Simulation summary

Crystal & Space group & Case & Method & Theoretical band-gap energy [eV] & experiment \\
\hline
AlCu & #129 & - & DFT-PBE & 0.00 & AlCu (C2/m): band gap = 0 eV (metallic, no gap) \\
ordered Sn0.5Ge0.5S0.25Se0.75 & #6 & (001)-plane biaxial strain: -1.5% & DFT-r2SCAN & 0.75 & - \\